Simulation summary

rVV10 predicts that NbMoTe4 in P-6m2 (-4.5% uniaxial strain along [11-20]) has a unit cell dimension a of 3.679 angstrom, a length of lattice vector c of 14.21 angstrom, a mass density of 7.179 g/cc, an average nearest-neighbor distance ⟨d$_{NN}$⟩ of 2.787 angstrom, a shortest Nb–neighbor distance in the first coordination shell of 2.817 angstrom and a longest Nb bond length in the first coordination shell of 2.843 angstrom.
r2SCAN gives Hf$_{2}$CoNaF$_{11}$ in C2/m, monoclinic a total magnetic moment per atom of 0.2 μB/atom.